formula, symmetry, case, theory, remark, result, measured
Mg2OsRuO8 (magnesium osmium ruthenium oxide), P2, -, r2SCAN+SOC, doubtful, electronic DOS in a window of about ±0.4 eV centered on the Fermi energy 0.322 states/eV per atom; maximum site-projected spin moment 1.697 μ_B; largest orbital moment magnitude on any atom 0.080 μ_B, -
Cs2SnCd2Te4 (cesium tin cadmium telluride), C2/m, -, HSE06, -, transverse acoustic velocity v_T in polycrystalline form 1.460 km s⁻¹; θ_D^el 142.3 K, -
LiZn2GaS4 (lithium zinc gallium sulfide), I-42m, -, r2SCAN+D4, -, V/N 19 Å³ per atom, -
MgFe2O3, Immm, -, PBEsol, -, magnetic moment 1.3 μB/atom, -
V2ZrS5Te, P3m1, -, r2SCAN+rVV10, -, electronic DOS in a window of about ±0.2 eV centered on the Fermi energy 0.204 states/eV per atom; spin polarisation near the Fermi level 46.83 %; maximum site-projected spin moment 1.199 μ_B, -
KBrCl2, R-3m, -, HSE06, -, V/N 30 Å³ per atom, -
ScAlN2, P4/mmm, "+1.6% biaxial strain in the (001) plane, other dimensions held", HSE06, -, theoretical minimum direct band gap 1.872 eV, -
Ba4As2ClBr, P2/m, on the lattice of Sr4As2ClBr, r2SCAN, -, ⟨d_NN⟩ 3.146 angstrom; Ba-site bond length averaged over the 6 nearest neighbours 3.187 angstrom, -
La3TaO7 (lanthanum tantalum oxide), C2221, -, r2SCAN+rVV10, doubtful, theoretical minimum direct band gap 4.308 eV, "La3TaO7 (orthorhombic weberite, Cmcm): band gap = 4.6 eV"
MgCdZn3S5 (magnesium cadmium zinc sulfide), R3m, -, Hartree-Fock, -, theoretical electronic band gap 9.5 eV, -
tetraindium tritelluride, R-3m, -, HSEsol, -, electronic DOS in a window of about ±0.2 eV centered on the Fermi energy 0.401 states/eV per atom, -
Na3TaSSe3, R3m, -, PET-OMAD-S+D3(BJ) (machine-learned potential), -, formation enthalpy -0.8 eV atom⁻¹, -
RbGeSbI6, P312, -, r2SCAN, -, hole conductivity effective mass (directional harmonic mean) 3.411 m₀, -
VMoNbS6, Cm, +2% biaxial strain in the (001) plane, HSE06+D3(BJ), doubtful, theoretical electronic band gap 0.3 eV, -
MgCu2GeTe4, I-42m, +1.5% biaxial strain in the (001) plane, HSE06, -, "theoretical minimum direct band gap 0.924 eV; strain energy E_s 2.254 meV atom⁻¹; average in-plane normal stress (+ tensile, − compressive) 0.875 GPa", -
Be3ZnS2Se2, R3m, -, TM, -, hole conductivity effective mass (directional harmonic mean) 0.457 m₀, -
Sr-Mg-Au-Zn compound SrMgAu2Zn2, P-3m1, -, r2SCAN, -, unit cell dimension a 4.493 angstrom; lattice parameter c 7.230 angstrom; calculated density 8.365 g/cc; ⟨d_NN⟩ 2.784 angstrom, -
Rh-Sn-Pb compound Rh2SnPb3, Pn-3m, -, PBEsol, -, incompressibility 92 GPa, -
Mg2Cd2HgTe5 (magnesium cadmium mercury telluride), R3m, -, PBEsol, -, incompressibility 39 GPa, -
HfPtSi (hafnium platinum silicide), F-43m, -, RS-DDH, -, theoretical electronic band gap 1.6 eV, -
MoBiAs, Cmc21, -, r2SCAN, -, calculated density 10.02 g/cc; ⟨d_NN⟩ 2.630 angstrom; unit cell dimension a 3.356 angstrom; lattice parameter b 12.73 angstrom; lattice parameter c 5.892 angstrom; Bi-site bond length averaged over the 5 nearest neighbours 2.909 angstrom, -
Ag2Zn2In2Te3Se3, P1, -, PET-OMAD-S (machine-learned potential), -, transverse acoustic velocity v_T in polycrystalline form 1.696 km s⁻¹; θ_D^el 186.0 K, -
Mg2NbN3 (magnesium niobium nitride), C2/c, -, r2SCAN, -, Nb-site bond length averaged over the 5 nearest neighbours 2.043 angstrom, -
Li2CdBr4 (lithium cadmium bromide), P-42m, -, PBEsol, -, effective mass of electrons 0.33 m₀, -